Computed values

Holes in VTaO5 (No. 62) was studied in HSE06 + spin-orbit coupling, where its Seebeck coefficient at 600 K (doping 1e+18 per cm³) equals 746 μV/K, its Seebeck coefficient at 600 K (doping 1e+19 per cm³) equals 547 μV/K, its Seebeck coefficient at 600 K (doping 1e+20 per cm³) equals 349 μV/K and its Seebeck coefficient at 600 K (doping 1e+21 per cm³) equals 150 μV/K.

ordered ZrSb0.5P0.5 (No. 194) was studied in DFT (r2SCAN), where its formation energy equals -1.29 eV/atom.

Within r2SCAN+rVV10, MgZnTe2 (R3m) is found to have an isochoric specific heat at 298 K of 0.275 J/(g K).

Within DFT (r2SCAN), BeZnSe2 (No. 33) is found to have an electronic permittivity of 5.97, an ionic permittivity of 2.58, a refractive index of 2.44, a birefringence of 0.037, a reflectance below the gap of 0.176 and an electronic polarisability of 11.8 Å³ per formula unit.